Formula, System, Theory, Remark, ΔE_ads (negative means binding) [eV], "Adsorption energy per half N2 molecule consumed, free N2 as reference [eV]"
"N(ads) on amorphous Al2O3, OH coverage 7.2 groups/nm²", 0.90 adsorbates per nm², HSE06-D3//r2SCAN+rVV10, "not checked against measurements; one small patch, and a learned potential made the glass; the surface is metastable, as it has a lower form; at best metastable, as a reacted form is lower in r2SCAN+rVV10; a bond of the surface opens", -1.10, 3.80